First-principles data

GaAlAsSb (R3m), (11-20) surface plane, 4.2-Å-thick slab | PBE | calculated band gap 1.44 eV
InGaAl2O6 (R3) | PBEsol (remark: doubtful) | hole effective mass (harmonic mean over directions) 2.047 m0
In₂AlAsSb₂ (P3m1) | r2SCAN | electronic DOS in a window of about ±0.2 eV centered on the Fermi energy 0.022 states/eV per atom
hafnium ditelluride (HfTe₂) (P-3m1) | rev-vdW-DF2 | atomic volume 30.9 A^3/atom
Zn₅S₃Te₂ (C2) | Stillinger-Weber (force field) | atomic volume 23.4 A^3/atom
L10 iron platinum, (110) surface plane, 3.8-Å-thick slab | PBEsol | calculated band gap 0.00 eV
Y3Ti5CdSi6 (P31m) | PET-OMat-S (machine-learned potential) | polycrystalline shear modulus in the Voigt-Reuss-Hill approximation 32.23 GPa | isotropic Young's modulus in the Voigt–Reuss–Hill (VRH) scheme 85.51 GPa | highest Γ-point phonon frequency of the simulation cell 348.1 cm⁻¹ | YTi₂Si₂–YCd₂Si₂ mixing energy (P-3m1 endmembers as reference) -14.14 meV per atom
Zr2InC MAX phase (P63/mmc), (10-10) surface, 11.5 Å film | PBEsol | workfunction 3.46 eV
SnGe2 (P3m1), neutral Ge-on-Sn antisite (site 2 of 2), 24-atom cell | PBEsol | electronic DOS in a window of about ±0.4 eV centered on the Fermi energy 0.092 states/eV per atom
AuCuSn₂ (P-3m1), (10-10) surface plane, 11.0-Å-thick slab | PBE (remark: doubtful: it includes the strain energy of another functional's geometry) | surface energy σ 0.67 J m-2
PtTe (R-3m) | PBE+D3(BJ) | cell length a 3.968 Å | c-axis length 19.64 Å | ρ_calc 12.01 g/cm³ | average nearest-neighbor distance ⟨d_NN⟩ 2.605 Å | mean interlayer spacing ⟨d⟩ 6.546 Å; vs measured: a = 3.963, c = 19.983 Å (ZrCl type, monoclinic structure described in idealised rhombohedral symmetry, hexagonal axes)
GeSb₂STe₃ (R3m), two-dimensional structure, 1 ML | rev-vdW-DF2 (remark: doubtful) | electron affinity (EA) 5.15 eV